Calculated properties

A Tl dopant on an Al site in Ca$_{2}$Ni$_{3}$AlSi$_{4}$ (space group P$\bar{4}$m2, No. 115) (1-in-4 replacement) was studied in PET-MAD-S 1.6 (machine-learned potential), where its substitution energy equals 1.92 eV.
As substituting for Te in Cu2CdSnSe2Te2 (space group Fmm2) (1 in 8) was studied in PBEsol, where its substitution energy equals 0.57 eV.
Within AM05, Lu substituting for Ba in NiAs-type BaO (space group P63/mmc) (1 in 18) (remark: doubtful: it includes the strain energy of another functional's geometry) is found to have a substitution energy of -0.37 eV.
Within PBEsol, a Cd dopant on an In site (site 2 of 3) in In$_{5}$Se$_{6}$ (space group C2/m, No. 12) (1-in-15 replacement) is found to have a substitution energy of -0.08 eV.
An In dopant on a Sn site in ordered Sn$_{0.25}$Ge$_{0.75}$ (space group I$\bar{4}$2d, No. 122) (1-in-8 replacement) was studied in vdW-DF-C09 (remark: doubtful: it includes the strain energy of another functional's geometry), where its substitution energy equals 0.38 eV.
A Pt dopant on a Mo site in A15 Mo$_{3}$Ge (space group Pm$\bar{3}$n, No. 223) (1-in-24 replacement) was studied in PBEsol, where its substitution energy equals 1.25 eV.
Within PET-OMat-S (machine-learned potential), a Sb dopant on a Si site (next to 3 Co, 5 Sc and 1 Si) in Sc$_{3}$Co$_{2}$Si$_{3}$ (space group Cmcm, No. 63) (1-in-18 replacement) is found to have a substitution energy of 1.01 eV.
Within HSE06, an Al dopant on a Ge site (site 2 of 4) in Sn$_{3}$Ge$_{4}$ (space group R$\bar{3}$m, No. 166) (1-in-24 replacement) (remark: doubtful: it includes the strain energy of another functional's geometry) is found to have a substitution energy of 0.54 eV.
Ba substituting for W in 2H-WS2 (space group P63/mmc) (1 in 8) was studied in r2SCAN+rVV10, where its substitution energy equals 6.60 eV.
Within PET-OMat-S (machine-learned potential), Au substituting for Zn (site 3 of 5) in Be5Zn5S8Te2 (space group Cm) (1 in 10) is found to have a substitution energy of 1.92 eV.
Within LDA, a Se dopant on a Te site (site 1 of 2) in Sc$_{5}$BiTe$_{4}$ (space group C2/m, No. 12) (1-in-12 replacement) (remark: doubtful: it includes the strain energy of another functional's geometry) is found to have a substitution energy of -1.12 eV.
Within PBEsol, a Bi dopant on a Ti site (site 1 of 2) in γ-Ti$_{3}$O$_{5}$ (1-in-12 replacement) is found to have a substitution energy of 5.50 eV.
Na substituting for Zr in Ti4Zr2C5 (space group C2/m) (1 in 6) was studied in optB88-vdW (remark: doubtful: it includes the strain energy of another functional's geometry), where its substitution energy equals 3.82 eV.
Within HSE06, Ga substituting for Zn (next to 2 S and 2 Se) in Cd2Zn3S2Se3 (space group Imm2) (1 in 9) (remark: doubtful: it includes the strain energy of another functional's geometry) is found to have a substitution energy of 1.72 eV.
Within HSE06, a Zr dopant on a Ti site in Mg$_{2}$TiO$_{4}$ (space group P4$_{1}$22, No. 91) (1-in-4 replacement) (remark: doubtful: it includes the strain energy of another functional's geometry) is found to have a substitution energy of -0.40 eV.
An As dopant on an Ag site in alpha′-Ag$_{3}$In (1-in-24 replacement) was studied in r2SCAN+D3(BJ) (remark: doubtful), where its substitution energy equals 0.56 eV.